- clean RuAl(110) surface, surface Ru atom (bonded to H, 6 Al and 4 Ru; level with the adsorbate-free surface's top heavy atom) beside reacted dicobalt hexacarbonyl tert-butylacetylene (split into C10H9Co2O4 (on Al and Ru), 2 × CO (on Ru) and H (on Ru)), surface coverage 1.00 nm⁻²: r2SCAN ΔSCF on r2SCAN+rVV10 geometries (remark: its lab check passed, but had no case like this; other products may be lower) XPS chemical shift of Ru 3d5/2 from the substrate component -0.10 eV, Ru 3d5/2 initial-state shift vs. the substrate line -0.01 eV, screening component of the substrate-referenced ruthenium 3d5/2 binding-energy shift -0.09 eV